According to HSE06, the Ge(Si)–V(O) center in alpha-quartz SiO2 [#154] (charge +1, spin 1/2, about C1 symmetry, nucleus: Ge with 3 O at 1.75 Å, part of the defect and with the most spin) (remark: this charge is never the stable one; the isotropic part lacks core polarization) has an isotropic component of the germanium-73 hyperfine tensor of -652 MHz and a uniaxial part (A∥ − A_iso)/2 of the Ge-73 hyperfine tensor of -23.0 MHz.
According to HSE06 on r2SCAN geometries, an O atom (bonded to 2 In and 1 Ga; 3.27 Å from the defect) at interstitial H (charge -1; as a hydroxyl; nearest metals Ga at 2.5 Å, Ga at 2.5 Å, In at 2.5 Å, In at 2.6 Å and In at 2.7 Å) in amorphous oxide of In and Ga in the atomic ratio 3:1 (remark: such values missed their lab check; a learned potential made the glass; metals trap two of the electrons, and in HSE06 such forms are almost never as stable as charge +1) has a ¹⁷O quadrupolar coupling constant C_Q of 4.19 MHz.